Simulation summary

When tetragonal Zn2Ni3Ti(101) [P4/mmm] (film thickness 10.5 Å) is calculated with r2SCAN, the E_vac − EF is 4.4 eV. When Zn substituting for Co in TaNbCo [Fmmm] (1 in 12) is calculated with r2SCAN+rVV10, the substitution energy E_sub is 0.8 eV. When a copper substitutional on germanium in chalcopyrite magnesium germanium arsenide (1 out of 10) is calculated with r2SCAN+rVV10, the substitution energy E_sub is 2.3 eV. We ran PBEsol on a cadmium substitutional on vanadium in spinel VMg2O4 (1 out of 4) and found that its a-axis length is 8.461 Å, its ⟨d⟩ from the doped site to its 4 NNs is 2.115 Å and its relative change in mean atomic volume is 4.899 %. We ran PBEsol on monoclinic AgRbS3 [C2/c] and found that its average volume per atom is 26 A^3/atom. When a molybdenum substitutional on lanthanum in delafossite CuLaO2 [R-3m] (1 out of 13) is calculated with PBEsol, the substitution energy E_sub is 6.3 eV. When trigonal IrLa2(10-10) [P-3m1] (film thickness 14.6 Å) is calculated with rev-vdW-DF2 (remark: doubtful: it includes the strain energy of another functional's geometry), the E_surf is 1.0 J/m2. We ran PBEsol on a (110)-cut slab of InPd2Zr (ca. 9 Å thick, outermost indium exchanged for cadmium) and found that its mean nearest-neighbour distance is 2.725 Å, its height difference Δz between the highest and lowest atoms is 7.010 Å and its distance from a substituted site to the nearest host atom in the film is 2.865 Å. When trigonal AgPt2Te3 [P-3m1] is calculated with r2SCAN, the average DOS within approximately ±0.4 eV of the Fermi level is 0.295 states/eV per atom. When a neutral Zn-on-Cd antisite (site 1 of 2) in MgCd2Zn3Se6 [Cm] (36-atom cell, from the pure elements) is calculated with HSE06 (remark: doubtful: it includes the strain energy of another functional's geometry), the formation energy is -0.3 eV. We ran PBEsol on Mg2Sc2Pd [I4/mmm] and found that its formation energy from the elements is -0.4 eV atom⁻¹. When a cadmium substitutional on zinc (5-fold site) in tetragonal AlZn3La2Ge4 [P-4m2] (16.7% Cd doping) is calculated with MVS (remark: doubtful), the average DOS within approximately ±0.4 eV of the Fermi level is 0.364 states/eV per atom. We ran optPBE-vdW on the (110) surface of ScHfRhZn [P4mm] (6.9 Å film) and found that its calculated bandgap energy is 0.0 eV. We ran r2SCAN+D3(BJ) on trigonal ZrHf2SeTe5 [P3m1] and found that its formation energy from the elements is -1.1 eV atom⁻¹. We ran PBEsol on Ba3NiN2O [P4/mmm] (remark: doubtful: the moment doesn't fit the electron count, so bands are partly filled on this k-mesh) and found that its average DOS within approximately ±0.4 eV of the Fermi level is 0.325 states/eV per atom, its spin polarization near EF is 1.99 % and its largest local spin magnetic moment μ_spin is 0.868 Bohr magnetons. When rhombohedral CoRu5 [R32] is calculated with PBEsol, the average DOS within approximately ±0.2 eV of the Fermi level is 0.973 states/eV per atom.